First-principles data

Formula; Symmetry; Method; net magnetic moment μ [μ_B/atom]
CdGaSbS; I212121; r2SCAN; 0.00